Sb on Si's site with added H near the interface of nitrided SiO2 on the polar faces of 4H-SiC, 3.1 Å into the 4H-SiC from interface 1, the Si face, (0001), of 4H-SiC against nitrided SiO2 by HISS (remark: one site in one model; its depth differs with its charge; the same calculation in HSE06 missed its lab check) → +2/0 trap level above the valence band edge of 4H-SiC 1.49 eV